Computed values

When orthorhombic MoPtSi (Cmmm, #65) is calculated with PBEsol, the bulk modulus is 236 GPa.